Simulation summary

## a single Co adatom on Cu(100) under 1.5% of biaxial tension
transition-state theory on RPBE with r²SCAN+rVV10's prefactor results
remark: not checked against measurements; the prefactor is assumed, and may be tenfold off
rate per path of exchange with a surface atom (25 °C): 1500 s⁻¹
rate per path of exchange with a surface atom (100 °C): 120000 s⁻¹
rate per path of exchange with a surface atom (250 °C): 1.7e+07 s⁻¹
rate per path of exchange with a surface atom (400 °C): 2.6e+08 s⁻¹

## a-InGaZnO₄ at a low density of 5.53 g/cm³, O atom (bonded to 2 In, 1 Ga and 1 Zn; 3.04 Å from the defect) at an O vacancy holding one H (charge -1; as H on metal; the missing O was bonded to 1 In, 1 Ga and 2 Zn; nearest metals Zn at 1.9 Å, Ga at 1.9 Å, In at 2.3 Å, Zn at 2.4 Å and Ga at 3.5 Å)
HSE06 on r²SCAN geometries results
remark: such values missed their lab check; a learned potential made the glass; it may ionize in a larger cell; metals trap two of the electrons, and in HSE06 such forms are almost never as stable as charge +1
quadrupole coupling C_Q of ¹⁷O: -3.95 MHz

## *MoO₂Br → *MoOBr + *O on Mo₃Si(110) (Si-terminated)
r²SCAN+rVV10//rev-vdW-DF2 results
remark: this method puts whole depositions too far uphill
reaction energy (each species adsorbed separately): 0.15 eV

## SiF₄ adsorbed on Cl-terminated Ge(100)-(2×1) with one Cl per dimer atom, 0.78 intact molecules per nm²
RPBE-D3//r²SCAN+rVV10 results
remark: not checked against measurements
adsorption energy (negative if bound): -0.07 eV